Calculated properties

When the reaction Ta-N + CH3OH → Ta-OCH3 + H-N of one molecule with one Ta-N bond in Ta3N5 glass (at one 1.98 Å bond picked for a low transition state, with the attacked Ta bonded to 5 N, and the leaving N to 3 Ta at angles of 95° and 159° to the bond) is calculated with transition-state theory on r²SCAN+rVV10 (remark: not checked against measurements; a learned potential made the glass; other bonds change too; may be several orders of magnitude too high; the search is unsure in glasses with a metal; the attacked bond doesn't fully break; no tunnelling or back reaction), the log10 of the rate per bond in s⁻¹ (in equilibrium with the gas at 1 bar, 25 °C) is -14.9.
When the reaction Si-H + H2S → Si-SH + H2 of one molecule with one Si-H bond in a-Si:H with 10 at.% H (H12Si108 model) (at one 1.5 Å bond picked for a low transition state, with the attacked Si bonded to 1 H and 3 Si, and the leaving H to 1 Si) is calculated with transition-state theory on r²SCAN+rVV10 (remark: not checked against measurements; a learned potential made the glass; other bonds change too; some cells of the glass have a lower form; the highest of 3 saddles; a higher saddle may lie on the way; the gap nearly closes, so one determinant may be unreliable; no tunnelling or back reaction), the log10 of the rate per bond in s⁻¹ (in equilibrium with the gas at 1 bar, 400 °C) is 0.6 and the log10 of the rate per bond in s⁻¹ (in equilibrium with the gas at 1 bar, 900 °C) is 3.7.
When the reaction Si-O + H2 → Si-H + H-O of one molecule with one Si-O bond in amorphous Hf2Si2O5N2 (at one 1.61 Å bond picked for a low transition state, with the attacked Si bonded to 3 O and 1 N, and the leaving O to 1 Si and 1 Hf at an angle of 97° to the bond) is calculated with transition-state theory on r²SCAN+rVV10 (remark: not checked against measurements; a learned potential made the glass; other bonds change too; may be several orders of magnitude too high; the search is unsure in glasses with a metal; the attacked bond doesn't fully break; a higher saddle may lie on the way; no tunnelling or back reaction), the log10 of the rate per bond in s⁻¹ (in equilibrium with the gas at 1 bar, 25 °C) is -15.8.
When the reaction Ti-O + NH3 → Ti-NH2 + H-O of one molecule with one Ti-O bond in TiSi2O6 glass (at one 1.82 Å bond picked for a low transition state, with the attacked Ti bonded to 6 O, and the leaving O to 1 Si and 1 Ti at an angle of 140° to the bond) is calculated with transition-state theory on r²SCAN+rVV10 (remark: not checked against measurements; a learned potential made the glass; other bonds change too; may be several orders of magnitude too high; the search is unsure in glasses with a metal; the attacked bond doesn't fully break; no tunnelling or back reaction), the log10 of the rate per bond in s⁻¹ (in equilibrium with the gas at 1 bar, 25 °C) is -5.2.